DFT results

defect chalcopyrite HgGa2S4 [I-4]; revPBE; formation energy: -0.48 eV per atom
rhombohedral B4C; r2SCAN; bulk modulus: 233 GPa; vs experiment: bulk modulus 254 GPa (rhombohedral, 298 K)
AuBe5-type Ni5Zr; HSE06; magnetic moment: 0.34 μ_B/atom
MnCu6La4S10 [P-1, no. 2]; HSE06; calculated lowest direct bandgap: 2.53 eV